the cubic LiRh<sub>2</sub>As(110) surface (space group Fm-3m) (slab thickness = 4.1 Å) was studied in r2SCAN meta-GGA, where its mean nearest-neighbor separation equals 2.525 Å, its separation of the film's two opposite outermost atomic planes equals 3.396 Å and its closest atom–atom distance equals 2.455 Å.
the monoclinic GeSiO<sub>4</sub>(010) surface (space group Cc) (slab thickness = 8.9 Å) was studied in DFT (PBE), where its CBM depth below vacuum equals 5.47 eV.
monoclinic In<sub>2</sub>GaAl<sub>4</sub>PAs<sub>6</sub> (space group Cm) was studied in DFT (PBE), where its volume equals 24.7 Å^3/atom.
Within DFT (PBEsol), the 2H-LiNbS<sub>2</sub>(11-20) surface (slab thickness = 8.3 Å) is found to have an ionisation energy of 4.09 eV.
Within mBJ, monoclinic BiSbSe<sub>2</sub>Te (space group Cm) is found to have a m<sub>e</sub>* of 0.15 m0.
Within DFT (PBE), substitutional germanium on the indium site (GeIn) in rhombohedral InGaBi<sub>2</sub> (space group R-3m) (1 out of 7) is found to have a length of lattice vector a of 4.269 Å, a c lattice constant of 22.00 Å, an average bond length at the dopant site (6 nearest neighbors) of 3.055 Å and a volumetric strain based on volume per atom of -1.060 %.
As measured, InGaO3 (C2/m) has a band gap of 3.3 eV (β-Ga2O3 type, approximate). monoclinic InGaO3 (space group C2/m) was studied in mBJ, where its theoretical maximum bandgap in the neighbourhood of the Fermi energy equals 3.926 eV and its theoretical HOMO-LUMO energy gap ΔE<sub>HL</sub> equals 3.926 eV.
Within DFT (PBEsol), substitutional bromine on the tellurium site (BrTe) (3-fold site) in a sheet of Bi<sub>2</sub>Te<sub>3</sub> (8.33% Br-doped) (remark: doubtful) is found to have a work function of 4.23 eV.
Within r2SCAN meta-GGA, the CrB-type NbB(001) surface (slab thickness = 6.3 Å) is found to have a surface energy per unit area of 3.35 J m-2.
cubic In<sub>4</sub>Sb<sub>3</sub>N (space group P-43m) was studied in DFT (PBE), where its formation energy from the elements equals 0.12 eV per atom.
the rhombohedral Ga<sub>4</sub>AlAs<sub>5</sub>(11-20) surface (space group R3m) (slab thickness = 8.1 Å) was studied in DFT (PBE), where its surface energy per unit area equals 0.58 J m-2.
Within DFT (PBEsol), a two-dimensional (2D) nanosheet of monoclinic W<sub>2</sub>S<sub>3</sub>Se (space group Cm) (1-layer-thick film) (remark: doubtful) is found to have an ionisation energy of 5.65 eV.
The (110) surface of rock-salt TaC (space group Fm-3m) (6.3 Å film) was studied in DFT (PBEsol), where its density of states within about 0.2 eV of the Fermi energy equals 0.410 states/eV per atom.
Within PBE+rVV10L, L10 MnGa is found to have a magnetic moment per atom of 1.25 μB/atom.
monoclinic AlGa<sub>3</sub>O<sub>6</sub> (space group Cm) was studied in DFT (PBEsol), where its formation energy from the elements equals -2.26 eV per atom.
the rhombohedral NiMn(10-10) surface (space group R-3m) (slab thickness = 3.5 Å) was studied in DFT (PBE) (remark: doubtful), where its work function equals 4.22 eV.
Within r2SCAN meta-GGA, the neutral scandium vacancy (VSc) in trigonal Sc<sub>3</sub>AlIn<sub>2</sub>N<sub>6</sub> (space group P31m) (36-atom host supercell, chemical potentials taken from the elemental phases) is found to have a formation enthalpy of 10.39 eV.
the L10 CoPt(110) surface (slab thickness = 5.6 Å) was studied in EAM (force field), where its surface energy per unit area equals 2.54 J m-2.
Substitutional germanium on the antimony site (GeSb) (7-fold site) in cubic Mo<sub>3</sub>Sb<sub>7</sub> (space group Im-3m) (1 out of 28) was studied in MACE-MPA-0 (machine-learned potential), where its energy of substitution equals 0.13 eV.
the hexagonal TlBi<sub>2</sub>(11-20) surface (space group P6/mmm) (slab thickness = 11.5 Å) was studied in r2SCAN meta-GGA, where its work function equals 3.77 eV.
Within DFT (PBEsol), the neutral germanium vacancy (VGe) in tetragonal MoGeSi (space group I4mm) (27-atom host supercell, chemical potentials taken from the elemental phases) is found to have a formation enthalpy of 2.77 eV.
The (010) surface of BiSc2N3 (space group Immm) (4.8 Å film) was studied in DFT (PBE), where its ionisation energy equals 3.58 eV.
Within PET-MAD-S 1.6 (machine-learned potential), tetragonal Cd<sub>2</sub>TeSe (space group P-4m2) is found to have a bulk modulus K of 42 GPa.
Within PET-MAD-S 1.6 (machine-learned potential), the (010) surface of Cd3SSeTe (space group Cm) (4.3 Å film) is found to have a surface energy per unit area of 0.28 J m-2.
Within DFT (PBE), hexagonal TaNbN<sub>2</sub> (space group P-6m2) is found to have a lowest zone-center optical phonon frequency (negative if imaginary) of 112.9 1/cm.
monoclinic GeCSi<sub>6</sub> (space group Pm) was studied in DFT (PBE), where its density of states within about 0.4 eV of the Fermi energy equals 0.095 states/eV per atom.
Within DFT (PBEsol), substitutional yttrium on the barium site (YBa) in hexagonal Ba<sub>3</sub>N (space group P6<sub>3</sub>/mcm) (1 out of 18) is found to have a length of lattice vector a of 7.453 Å, a c lattice constant of 6.854 Å, an average bond length at the dopant site (2 nearest neighbors) of 2.177 Å and a volumetric strain based on volume per atom of -2.907 %.
orthorhombic ZrTiN (space group Pmn2<sub>1</sub>) was studied in PET-OMat-S (machine-learned potential), where its volume equals 14.3 Å^3/atom.
cubic Cu<sub>3</sub>AgI<sub>4</sub> (space group P-43m) was studied in DFT (PBEsol), where its volumetric mass density equals 5.990 g/cm³, its mean nearest-neighbor separation equals 2.609 Å, its length of lattice vector a equals 6.068 Å, its Cu–neighbour distance averaged over the 4 closest atoms equals 2.588 Å and its Ag–neighbour distance averaged over the 4 closest atoms equals 2.756 Å.
Experiment gives GaP0.5As0.5 (alloy, F-43m) a smallest direct gap of 2.04 eV (polycrystal, 1e+17 carriers per cm³, 300 K, electroreflectance). The (110) surface of Ga2PAs (space group Pmc21) (3.4 Å film) was studied in HSE06@PBE, where its theoretical lowest direct bandgap equals 2.841 eV.
A two-dimensional (2D) nanosheet of rhombohedral BiInSe<sub>2</sub>Te (space group R3m) (layer count 2) was studied in optB88-vdW (remark: doubtful), where its ionisation energy equals 5.72 eV.
Within DFT (PBEsol), substitutional cadmium on the aluminum site (CdAl) (site 2 of 2) in trigonal GaAl<sub>3</sub>As<sub>4</sub> (space group P-3m1) (1 out of 12) is found to have an energy of substitution of 1.07 eV.